Within hybrid DFT (HSE06), Hf<sub>3</sub>Co [No. 63] (remark: doubtful: it includes the strain energy of another functional's geometry) is found to have an energy of formation of -0.03 eV per atom.

Within DFT (r2SCAN), CoNi<sub>3</sub>PtGe [No. 156] is found to have a net moment of 0.48 μB per atom.